Simulation summary

According to ωB97M-V/SMD//B3LYP-D4, NH₄⁺-aided hydrolytic cleavage of Si-O in Si(OSiH₃)₃-OH in water, Si(OSiH₃)₃-OH being a cluster model of SiO₂ (with 3 extra explicit water molecules and 1 M etchant, via an associative route) (remark: this method missed its lab check) has a gas-phase electronic contribution to the activation free energy at 25 °C of 62.0 kJ/mol, an implicit solvation term in ΔG‡ (25 °C) of -46.9 kJ/mol, a zero-point correction to the Gibbs free energy barrier at 25 °C of 9.6 kJ/mol, a thermal enthalpy term in the activation free energy at 25 °C of -9.2 kJ/mol and a −TΔS‡ at 25 °C of 76.2 kJ/mol.
At the ωB97M-V/SMD//B3LYP-D4 level, the Si(NH₂)₃-NH₂ + H2O reaction in aqueous solution (Si–N cleavage, silicon nitride cluster model) (in neat water with 6 additional explicit waters, associative route) (remark: this method missed its lab check; ωB97M-V's Si-N barriers are far below those from measured etch rates) shows a gas-phase electronic contribution to the activation free energy at 25 °C of 77.1 kJ/mol, an implicit solvation term in ΔG‡ (25 °C) of -56.1 kJ/mol, a zero-point correction to the Gibbs free energy barrier at 25 °C of 6.6 kJ/mol, a thermal enthalpy term in the activation free energy at 25 °C of -0.2 kJ/mol and a −TΔS‡ at 25 °C of 43.6 kJ/mol.
At the ωB97M-V/SMD//B3LYP-D4 level, the aqueous cleavage of the Si-O bond of Si(OSi(OH)3)F2-OSi(OH)3 (a cluster model of SiO2) by acid hydrolysis with H3O⁺ (with 3 extra explicit water molecules and 1 M etchant, via an associative route) (remark: this method missed its lab check; probably too high, as the hydronium must stay beside the bond) shows a gas-phase electronic contribution to the activation free energy at 25 °C of -18.8 kJ/mol, an implicit solvation term in ΔG‡ (25 °C) of 33.7 kJ/mol, a zero-point correction to the Gibbs free energy barrier at 25 °C of 4.0 kJ/mol, a thermal enthalpy term in the activation free energy at 25 °C of -3.3 kJ/mol and a −TΔS‡ at 25 °C of 62.4 kJ/mol.
According to ωB97M-V/SMD//B3LYP-D4, the aqueous oxidation of the Ge-Si bond of GeH2(SiH3)-SiH3 (a cluster model of SiGe) by H2O2 (2 further explicit waters, etchant at 1 mol/L, multistep oxidation) (remark: this method missed its lab check; ωB97M-V's barriers for Ge and SiGe are far above those from measured etch rates) has a gas-phase electronic contribution to the activation free energy at 25 °C of 133.1 kJ/mol, an implicit solvation term in ΔG‡ (25 °C) of -42.6 kJ/mol, a zero-point correction to the Gibbs free energy barrier at 25 °C of -1.5 kJ/mol, a thermal enthalpy term in the activation free energy at 25 °C of -2.0 kJ/mol and a −TΔS‡ at 25 °C of 52.9 kJ/mol.